Simulation summary

bare bixbyite Y2O3(111), ligand transfer O* + BF3 → O-BF2* + F*, which hands F to a top Y atom (originally bonded to 5 O), 1.94 nm² cell; r2SCAN+rVV10 (remark: the ligand ends on another atom); zero-point correction to the reaction energy (from the separated reactants to the product): 0.01 eV
Si0.5Ge0.5(100)-(2×1):F (one F per dimer atom), etch step (*Ge)(*Si)(*SiF)GeF + F2(g) → (*Ge)(*Si)GeF2 + *SiF2 (F2 breaking the Ge-Si dimer bond), at the Ge that starts bonded to F at 1.75, Si at 2.40, Si at 2.47 and Ge at 2.44 Å, whose 2.47 Å bond breaks, 1.22 nm² cell; r2SCAN+rVV10 (remark: one random arrangement of the alloy); zero-point correction to the reaction energy (from the separated reactants to the product): 0.06 eV